First-principles data

Q: What does DFT-PBEsol give for the (010) surface of MgZnSe2 in Pmc2_1, #26 (21.3 Å film)?
A: The ionisation energy is 5.95 eV.

Task: estimate the HISS result for the (111) surface of In3Sn in Pm-3m (8.1 Å film) (remark: doubtful).
Answer: density of states within about 0.2 eV of the Fermi energy 0.321 states/eV per atom